DFT results

Substitutional selenium on the sulfur site (next to 1 Cd and 3 Hg) in Hg6CdMgS8 in P-42m, #111 (1 in every 16 substituted) was studied in DD-RSH-CAM, where its calculated widest gap near the Fermi level equals 1.186 eV and its calculated gap between filled and empty levels equals 1.186 eV.
Within r²SCAN, a neutral Ba-on-Sr antisite in BaSrZn2 in R3m (28-atom cell) is found to have a density of states within about 0.4 eV of the Fermi level of 0.937 states/eV per atom.
Within HSE, Cu4Ca2SiGe in P-3m1, #164 is found to have a density of states within about 0.4 eV of the Fermi level of 0.276 states/eV per atom.
a Ti4NO(100) slab in I41md, #109 (slab thickness = 10.4 Å) was studied in HSE, where its work function equals 3.57 eV.
A neutral niobium-site vacancy in Nb2Hf2CN3 in P4/mmm, #123 (32-atom supercell, elemental reference states) was studied in HSE (remark: doubtful: it includes the strain energy of another functional's geometry), where its formation energy equals 1.91 eV.
Au4Ca3 in R-3, #148 was studied in HISS, where its density of states within about 0.4 eV of the Fermi level equals 0.331 states/eV per atom.
Within r²SCAN, Ni3ErSi2 in P6/mmm, #191 is found to have a volume of 13.6 Å³/atom.
Within HSE12, Mo2TaVO10 in P4mm, #99 is found to have a largest spin moment on one atom of 0.889 μB.
Within GGA-PBEsol, a (110) film of Ni2W (parent-cubic {111} orientation, thickness of about 11 Å, with replacement of the outermost nickel by cobalt) is found to have a work function of 5.10 eV.
Sr2SnI6 in C2/m was studied in r2SCAN+D3(BJ), where its calculated smallest direct gap equals 2.810 eV.
Within PET-OMat-S (machine-learned potential), a neutral strontium-site vacancy in SnZrSr2O6 in C2/m, #12 (30-atom supercell, elemental reference states) is found to have a formation energy of 8.60 eV.
Within AM05, Zn8Se4Te3S in R3m, #160 (remark: doubtful: it includes the strain energy of another functional's geometry) is found to have an energy of mixing from Zn2SeTe and Zn2SeS in the R3m structure of 10.93 meV/atom.
Ni3Cu2Ge2 in R-3m, #166 was studied in MACE-MPA-0 (machine-learned potential), where its shear modulus (Hill average) equals 41.28 GPa, its Young's modulus (Hill average) equals 112.7 GPa, its elastic constant C11 equals 251.2 GPa, its elastic constant C12 equals 152.1 GPa, its elastic constant C13 equals 72.43 GPa and its elastic constant C33 equals 195.2 GPa.
Within r2SCAN-L, substitutional bismuth on the titanium site in NbTiK2O6 in P4mm, #99 (1 in every 4 substituted) (remark: doubtful: it includes the strain energy of another functional's geometry) is found to have a substitution energy of 6.09 eV.
Within r2SCAN+SOC, Ga substituting for Si (site 1 of 2) in Mo4Co4GeSi3 in C2 (1 in 9) is found to have a density of states within about 0.4 eV of the Fermi level of 0.671 states/eV per atom.
Cs2Rb2RhO4 in Cm was studied in GGA-PBEsol, where its volume equals 22.4 Å³/atom.
Within HSE, AlAgSe2 in Pna21, #33 is found to have a lattice constant a of 6.978 Å, a lattice constant b of 8.416 Å, a lattice constant c of 6.781 Å, a density of 4.883 g/cm³, a mean distance to the nearest neighbour of 2.457 Å and a mean distance from Al to its 4 nearest neighbours of 2.400 Å. Measurements on AlAgSe2 (chalcopyrite, I-42d) find a density of 5.07 g/cm³ (X-ray).
A neutral platinum-on-palladium antisite in PdPtF5 in C2/c, #15 (calculated in a cell of 28 atoms) was studied in AM05, where its density of states within about 0.4 eV of the Fermi level equals 0.449 states/eV per atom.
Within DFT-LDA, a BiSrO2Cl(010) slab in P21/m, #11 (slab thickness = 8.4 Å) (remark: doubtful: it includes the strain energy of another functional's geometry) is found to have a surface energy of 0.60 J/m2.
a cubic Al3Ti(111) slab (slab thickness = 4.6 Å) was studied in HSE (remark: doubtful: it includes the strain energy of another functional's geometry), where its surface energy equals 1.33 J/m2.
W6Ta in I4/mmm, #139 was studied in r²SCAN, where its volume equals 16.2 Å³/atom.
Within vdW-DF2, the (11-20) surface of In3GaP2Sb2 in R3m (10.8 Å film) (remark: doubtful: it includes the strain energy of another functional's geometry) is found to have a surface energy of 0.40 J/m2.
Within HSE, substitutional manganese in hexagonal diamond Si in P63/mmc, #194 (1 in every 72 substituted) is found to have a net spin moment of the cell of 3 μB and a largest spin moment on one atom of 3.760 μB.
Substitutional iodine on the tellurium site in Sb3Te2 in R-3m, #166 (1 in every 26 substituted) was studied in r2SCAN-L, where its density of states within about 0.4 eV of the Fermi level equals 0.505 states/eV per atom.
Within GGA-PBEsol, Bi substituting for Se (next to 2 Ge and 1 Sn) in a sheet of SnGeSe2 (1 in 16) (remark: doubtful: the result may have an error that comes from the set-up or the analysis) is found to have a mean distance from the doped site to its 3 nearest neighbours of 2.917 Å.
Within DFT-LDA, a neutral tungsten-on-tellurium antisite in a sheet of WSTe (calculated in a cell of 48 atoms) (remark: doubtful) is found to have an electron affinity of 5.13 eV.
PbTl2CaBr6 in R3, #146 was studied in r²SCAN, where its elastic constant C44 equals 8.37 GPa, its Poisson's ratio (Hill average) equals 0.373, its longitudinal speed of sound in a polycrystal equals 2.393 km/s, its transverse speed of sound in a polycrystal equals 1.077 km/s and its elastic Debye temperature equals 108.5 K.
Within HSE, substitutional platinum on the molybdenum site in WC-type MoC (1 in every 18 substituted) is found to have a substitution energy of 3.21 eV.
Substitutional zinc on the gold site in In3Au2Sb in P-4m2, #115 (1 in every 8 substituted) was studied in GGA-PBEsol, where its substitution energy equals 0.78 eV.
Within HSE, TaInO4 in C2, #5 is found to have a calculated band gap of 4.88 eV.
Within HSE, a neutral magnesium-site vacancy in Zn5Mg2Te7 in Imm2, #44 (28-atom supercell, elemental reference states) (remark: doubtful: it includes the strain energy of another functional's geometry) is found to have a formation energy of 4.22 eV.
A (11-20) film of SnIn2SrO6 (approximately 11 Å thick, indexed in the ordered unit cell, with Se on the outermost O sites) was studied in HSEsol, where its ionization energy equals 6.95 eV.